formula	space group	theory	calculated band gap [eV]	observed
rhombohedral B4C	-	HSE06	2.55	band gap 2.09 eV (optical measurements)
ordered In0.5Al0.5N	Cm, No. 8	PBEsol0	3.00	In0.5Al0.5N (alloy, wurtzite, P63mc): optical gap 2.56 eV (film, sputtered on sapphire, degenerate n-type 10^20-10^21 cm-3, Burstein-Moss shifted)